compound  space group  case  method  remark  result
cubic magnesium silicide  -  uniaxial [111] strain of +2.4%  optB88-vdW  -  strain energy per atom 3.930 meV atom⁻¹; uniaxial stress σ (positive in tension) 2.427 GPa
MgGaB4  Immm  -  MACE-MPA-0 (machine-learned potential)  -  ΔEf 0.09 eV atom⁻¹
MgCrF6  R-3  -  r2SCAN  -  largest local magnetic moment (spin contribution) 1.884 μ_B
CdAuF5  P-1  -  PBEsol  -  hole effective mass mh* harmonically averaged over directions 1.966 m_e; G_Hill 11.95 GPa; E_Hill 30.62 GPa; ν_VRH 0.281; aggregate compressional wave velocity VP 2.602 km s⁻¹
BeSnPBi  Cc  -  LDA  doubtful: it includes the strain energy of another functional's geometry  ΔEf 0.01 eV atom⁻¹
Sc3Pd2GaSn3  P-6  -  TM  -  mean density of states in a window of roughly ±0.2 eV centred on EF 0.556 states/eV per atom
SnGe  Amm2  uniaxially strained by -1.5% along [100], zero transverse strain  PBEsol+SOC  -  mean density of states in a window of roughly ±0.2 eV centred on EF 0.392 states/eV per atom
Y2Zn2Pb  P4/mbm  -  PBEsol  -  min. optical phonon freq. at Γ (imag. as negative) 52.79 cm-1
Cr3HfCN3  P4/mmm  -  PET-OMat-S (machine-learned potential)  without LO-TO splitting  highest-frequency Γ mode without LO–TO splitting 720 cm-1
Cd4SnS5  I4/mmm  -  MACE-MPA-0 (machine-learned potential)  -  volume per atom 21.6 Å³ per atom
CaYSe2  R-3m  +1.5% (0001) biaxial strain  r2SCAN  -  lattice constant a 4.163 angstrom; cell length c 20.16 angstrom; ρ_calc 4.726 g/cm^3; avg. NN distance rNN 2.923 angstrom; minimum distance from Se to its nearest neighbors 2.914 angstrom; maximum first-shell bond length around selenium 2.950 angstrom
SnSiC2  Pmm2  -  rev-vdW-DF2  -  volume per atom 15.0 Å³ per atom
In3GaAs2Sb2  Pmm2  -1.5% biaxial strain in the (001) plane  GAM  -  strain energy per atom 3.084 meV atom⁻¹; direction-averaged in-plane stress σip (positive for tension) -0.974 GPa
TiSi (titanium monosilicide)  Cmmm  -  PBEsol+DMFT  -  largest long-lived d-shell local moment in the paramagnetic state 0.115 μ_B; largest instantaneous d-shell moment m_inst 1.616 μ_B; mass enhancement m*/m 1.133
LaLuO3  P3m1  -0.8% biaxial strain in the (11-20) plane  r2SCAN  -  volume per atom 14.5 Å³ per atom
Mg4HgSe5  R-3m  -  PBEsol  -  ΔEf -1.00 eV atom⁻¹
CuAlTe2  R3m  -  AM05  -  mean density of states in a window of roughly ±0.2 eV centred on EF 0.090 states/eV per atom
α-Ga4GeO8  C2/m  +1.5% uniaxial strain along [010]  N12  -  theoretical energy gap 2.44 eV
CaGeH6  R-3  -  r2SCAN+D3(BJ)  -  volume per atom 9.8 Å³ per atom
Hf4Ta4MnFe7  P-43m  -  PBEsol  -  ΔEf -0.26 eV atom⁻¹
In4Ga2P3As3  P3m1  -  r2SCAN0  -  theoretical energy gap 1.66 eV
La3Pd4Cu4  Immm  -  PBEsol  -  mean density of states in a window of roughly ±0.4 eV centred on EF 0.455 states/eV per atom; G_Hill 27.16 GPa; E_Hill 74.71 GPa; ν_VRH 0.375; aggregate compressional wave velocity VP 3.935 km s⁻¹; transverse wave speed cT in a polycrystalline solid 1.758 km s⁻¹
LaAuCuGa2  P4/nmm  +0.5% (001) biaxial strain  SevenNet-l3i5 (machine-learned potential)  -  strain energy per atom 0.222 meV atom⁻¹; direction-averaged in-plane stress σip (positive for tension) 0.349 GPa
C8H4N2S2  P21/c  -  GW (G₀W₀@r2SCAN)  -  theoretical smallest valence-to-conduction band gap at the same k-point 5.090 eV
MnAu2Ga  Fm-3m  -  PBEsol+DMFT  -  largest long-lived d-shell local moment in the paramagnetic state 3.802 μ_B; largest instantaneous d-shell moment m_inst 3.896 μ_B
Zr2Si  I4/mcm  +1.5% uniaxial strain along [001], other dimensions held  r2SCAN  -  avg. NN distance rNN 2.787 angstrom; minimum distance from Si to its nearest neighbors 2.686 angstrom; maximum first-shell bond length around silicon 2.837 angstrom
VCu  P4/mmm  -  PBEsol+SOC  -  mean density of states in a window of roughly ±0.2 eV centred on EF 1.148 states/eV per atom
Ta2W2Co  I4/mmm  -  HSE06  not the ground state  ΔEf -0.18 eV atom⁻¹
ScAgCuAl  F-43m  -  MS1  -  volume per atom 16.2 Å³ per atom
Al2TiO5 (aluminum titanate)  Pnnm  -  PBEsol  -  conduction-band effective mass 2.02 m_e
Zr6AlCrO2  Amm2  -  r2SCAN+SOC  -  mean density of states in a window of roughly ±0.2 eV centred on EF 0.693 states/eV per atom
Z-phase NbCrN  -  uniaxial [110] strain of +1%  r2SCAN  -  mean transverse normal strain -0.186 %